[ωB97M-V/SMD//B3LYP-D4] second transition state in the aqueous cleavage of the Si-H bond of SiH(GeH3)2-H (a cluster model of SiGe) by F⁻ with NH4⁺, 3 further explicit waters, etchant at 1 mol/L, its parts already together, associative path; at this point: Si-H breaks and H transfer: Si-H Wiberg bond order (bond to the leaving group) = 0.25, intrinsic atomic orbital charge on the central Si = 0.68 e, intrinsic atomic orbital charge on the leaving H = -0.23 e
[HSE06 on r²SCAN+rVV10 geometries] HfO2 (polar orthorhombic, No. 29) doped with Al and Ta on 6.25% and 6.25% of the cation sites respectively, (001) film with εxx = εyy = -2% in the film plane, one Hf28Al2Ta2O64 SQS supercell, homogeneous reversal via space group Pbcm, O atoms traversing the cation planes: computed band gap (at the transition state) = 5.18 eV